Calculated properties

1. FeTiF$_8$ (space group Cmmm): r2SCAN+U+rVV10 volume per atom 12.2 Å³/atom
2. CuAsCl (space group R-3m): r2SCAN formation enthalpy -0.44 eV atom⁻¹